## MgZn2Sb2 in P-3m1
DFT (r2SCAN) results
intraband plasma frequency: 1.85 eV
Fermi velocity vF (rms): 5.23 ×10⁵ m/s
λ × ρ0: 82.1 ×10⁻¹⁶ Ω m²
min. plasma freq.: 1.78 eV
ħω_p (max): 1.89 eV
resistivity–mean free path product along the best axis: 78.5 ×10⁻¹⁶ Ω m²

## PaBaAs2 in R-3m
r2SCAN+rVV10 results
volume magnetization μ0M: 0.083 T
spin polarization of the density of states at the Fermi level: 73 %

## Zn4Cu in I4/m
DFT (r2SCAN) results
Im ε_inter at ħω = 0.5 eV: 27
Im ε_inter at ħω = 0.75 eV: 9.8
Im ε_inter at ħω = 1 eV: 30
Im ε_inter at ħω = 1.25 eV: 41
Im ε_inter at ħω = 1.5 eV: 37
Im ε_inter at ħω = 2 eV: 23

## lithium vanadium pyrophosphate in P21
r2SCAN+U results
total magnetic moment per atom: 0.18 μB per atom

## Ba6Ti5OS15 in C2221
DFT (r2SCAN) results
E above hull: 0.0 meV per atom
cohesion energy: 5.17 eV atom⁻¹
crystallographic density Dx: 4.08 g/cm^3

## Sc2Ba2O5 in Pbam
r2SCAN + spin-orbit coupling results
valence-band spin splitting: 0.00 meV
linear spin-splitting coefficient for holes: 0.00 eV Å
conduction-band spin splitting Δc: 0.00 meV
SOC-induced spin-splitting parameter α (conduction band): 0.00 eV Å

## AlPd4MgSc2 in R-3m
DFT (r2SCAN) results
Im ε_inter at ħω = 0.5 eV: 57
Im ε_inter at ħω = 0.75 eV: 48
Im ε_inter at ħω = 1 eV: 26
Im ε_inter at ħω = 1.25 eV: 9.7
Im ε_inter at ħω = 1.5 eV: 4.8
Im ε_inter at ħω = 2 eV: 6.1

## PdHfGe in P21/m
DFT (r2SCAN) results
remark: metallic, and in good metals electrons carry most of the heat
B/G: 2.05
longitudinal sound velocity vL: 4.86 km/s
transverse elastic wave velocity vt: 2.65 km/s
average sound speed v_avg: 2.95 km/s
Debye temperature θD: 343 K
κL,min: 0.86 W/mK

## vanadium fluorophosphate in P-1
r2SCAN+U results
conduction-band effective mass: 3.10 m0

## K2MnTe2 in Ibam
r2SCAN+rVV10 results
electron DOS effective mass: 5.1 m0
NC (300 K): 2.9e+20 per cm³
E(next same-spin CB) − E(lowest CB): 0.00 eV
hole effective mass: 4.5 m0
hole density-of-states effective mass: 6.9 m0
VB effective density of states at room temperature: 4.6e+20 per cm³

## AgMg2BaGe in I4mm
DFT (r2SCAN) results
real part of the dielectric function at 633 nm: 5.4
imaginary part of the dielectric constant at a wavelength of 633 nm: 22

## Sn2Ga3IrLa3 in P-62m, 119Sn Mössbauer spectrum
DFT (r2SCAN) results
δ(Sn) relative to CaSnO3 or SnO2: 2.02 mm/s
quadrupolar splitting for Sn: 1.89 mm/s
principal component of the electric field gradient at the tin site: -22.8 ×10²¹ V/m²
asymmetry parameter of the electric field gradient at Sn: 0.00

## Sr2AlO3F in P4/nmm
r2SCAN shifted to the HSE06 gap results
direct optical absorption onset E_onset at 1 μm⁻¹: 5.99 eV
calculated offset of the absorption onset above the band gap: 0.92 eV
direct optical absorption onset E_onset at 10 μm⁻¹: 6.95 eV
coefficient of direct absorption for 589 nm light: 0.00 per μm
maximum theoretical PV efficiency for a 0.5-micrometer-thick absorber (direct absorption only): 0.0 %

## CuPt4La2Si3 in P-4m2
DFT (r2SCAN) results
average QTAIM atomic volume of La: 20.0 Å3
average QTAIM atomic volume of Pt: 23.1 Å3
average QTAIM atomic volume of Cu: 12.5 Å3
average QTAIM atomic volume of Si: 12.7 Å3

## Sn5Se7 in C2/m, 119Sn Mössbauer spectrum
r2SCAN+rVV10 results
⟨δ⟩ relative to CaSnO3 or SnO2: 2.73 mm/s

## La2Ir3PtSb4 in P-4m2
DFT (r2SCAN) results
real part of the dielectric function at 633 nm: 2.4
imaginary part of the dielectric constant at a wavelength of 633 nm: 11

## Au2AgMg8 in C2/m
DFT (r2SCAN) results
ρλ along the worst axis: 19.7 ×10⁻¹⁶ Ω m²

## Am5LaN6 in C2/m
DFT (r2SCAN) results
average La Bader charge: 1.73 e
average Am Bader charge: 1.65 e
average N Bader charge: -1.66 e

## AlRuZr in Pnma
DFT (r2SCAN) results
Zr-4d N(EF) per eV per Zr atom: 0.59
Ru-4d N(EF) per eV per Ru atom: 0.52
Al-3p N(EF) per eV per Al atom: 0.39

## Sr2ZnP2 in Cmc21
r2SCAN + spin-orbit coupling results
r2SCAN Eg w/ SOC: 1.17 eV

## SCl7I in P21/c
r2SCAN+rVV10 results
calculated VBM–CBM gap: 2.01 eV

## AlMgLiH6 in P321
DFT (r2SCAN) results
elastic tensor component C11: 99.4 GPa
elastic tensor component C12: 23.0 GPa
elastic tensor component C13: 25.6 GPa
elastic tensor component C33: 82.3 GPa
elastic tensor component C44: 34.4 GPa
elastic tensor component C14: 2.2 GPa

## V4CaO8 in C2/m
r2SCAN+U results
n(V 3d) per atom summed over filled states: 3.0
centroid of the occupied V 3d PDOS (EF = 0): -3.62 eV
n(O 2p) per atom summed over filled states: 5.0
centroid of the occupied O 2p PDOS (EF = 0): -4.69 eV

## In6IBr5 in C2/m
r2SCAN+rVV10 results
electron DOS effective mass: 0.29 m0
NC (300 K): 3.9e+18 per cm³
energy separation to the next conduction band: 0.78 eV
hole effective mass: 0.29 m0
hole density-of-states effective mass: 0.28 m0
VB effective density of states at room temperature: 3.8e+18 per cm³

## SnPt6Fe in P4/mmm
DFT (r2SCAN) results
average volume per atom: 15.5 Å³ per atom

## AuAg3La in P21/m
DFT (r2SCAN) results
formation energy from the elements: -0.37 eV atom⁻¹

## GaBaF5 in C2/c
DFT (r2SCAN) results
hole mass 8° off the c-axis: 9.5 m0
hole effective mass at 8 degrees from the direction perpendicular to the bc plane: 34 m0

## BiRaKTeO6 in P4/nmm
DFT (r2SCAN) results
formation energy from the elements: -1.79 eV atom⁻¹

## Ca2Sb2O5 in Pnma
DFT (r2SCAN) results
shortest Sb–O distance: 1.94 Å
shortest Ca–O distance: 2.36 Å

## GaRuMoLi in F-43m
DFT (r2SCAN) results
formation energy from the elements: -0.26 eV atom⁻¹

## YPb2LiSe4 in P2/m
r2SCAN+rVV10 results
E above hull: 53 meV per atom
cohesion energy: 4.14 eV atom⁻¹
crystallographic density Dx: 6.60 g/cm^3
formation energy per atom including spin-orbit coupling: -1.205 eV atom⁻¹

## PbNiGdLi in F-43m
DFT (r2SCAN) results
n(Gd 5d) per atom summed over filled states: 2.5
Gd 5d-band center vs. VBM (occupied states): -2.01 eV
n(Gd 4f) per atom summed over filled states: 7.1
Gd 4f-band center vs. VBM (occupied states): -5.15 eV
n(Ni 3d) per atom summed over filled states: 8.9
Ni 3d-band center vs. VBM (occupied states): -1.51 eV